When Hf on Al's site next to Si on Al's site in wurtzite AlN (space group P63mc) (charge -1, spin 1/2, about Cs symmetry, nucleus: Al with 4 N at 1.86 to 1.89 Å, 3.36 Å from the atom with the most spin, mean of 2 alike) is calculated with HSE06 hybrid DFT (remark: the isotropic part lacks core polarization), the smallest-magnitude principal component of A(²⁷Al) is 23.5 MHz, the principal ²⁷Al hyperfine coupling of second-largest magnitude is 23.9 MHz and the largest-magnitude principal value of the ²⁷Al hyperfine tensor is 27.9 MHz.
When a Co(Al) center in sapphire (alumina) (charge -1, spin 3/2, about C3 symmetry, nucleus: Al with 6 O at 1.83 to 2.02 Å, 2.78 Å from the atom with the most spin, mean of 3 alike) is calculated with HSE06 hybrid DFT (remark: the isotropic part lacks core polarization), the smallest-magnitude principal component of A(²⁷Al) is -1.06 MHz, the principal ²⁷Al hyperfine coupling of second-largest magnitude is -1.13 MHz and the largest-magnitude principal value of the ²⁷Al hyperfine tensor is 1.51 MHz.